Calculated properties

Within HSE06, a chromium-for-titanium substitution ($\mathrm{Cr_{Ti}}$) in rutile titania in P4$_2$/mnm, tetragonal (charge 0, spin 1, about C2 symmetry, nucleus: Ti with 6 O at 1.92 to 2.05 Å, 3.52 Å from the atom with the most spin, mean of 4 alike) (remark: hardly checked against measurements for such a metal) is found to have a principal titanium-47 hyperfine parameter closest to zero of -0.41 MHz, a ⁴⁷Ti principal hyperfine coupling constant (intermediate in magnitude) of -0.50 MHz, a ⁴⁷Ti hyperfine matrix eigenvalue with the largest absolute value of -0.96 MHz and a core-polarization contribution to the ⁴⁷Ti isotropic hyperfine coupling of 0.20 MHz.